Calculated properties

PET-MAD-S 1.6 (machine-learned potential) gives Cd<sub>4</sub>HgSTe<sub>4</sub> (Imm2) a polycrystalline transverse sound velocity of 1.470 km/s and a Debye temperature from elastic constants of 153.3 K. GGA-PBE predicts that KLa<sub>2</sub>RbTe<sub>4</sub> (C2/m) has a polycrystalline transverse sound velocity of 1.730 km/s and a Debye temperature from elastic constants of 166.3 K.